First-principles data

With r²SCAN, we obtain for GaCu₄La (No. 216) a dNN(Cu–Cu) of 2.52 Å, a shortest Cu–Ga distance of 2.99 Å and a shortest La–Cu distance of 3.00 Å.
Calculations on TiTlF₄ (No. 15) with r²SCAN+U shifted to the HSE06 gap yield a 589 nm refractive index for polarization 49° off the c-axis of 1.74, an index of refraction along b at a wavelength of 589 nm of 1.74 and a refractive index for 589 nm light polarised at an angle of 30° to the a-axis of 1.76.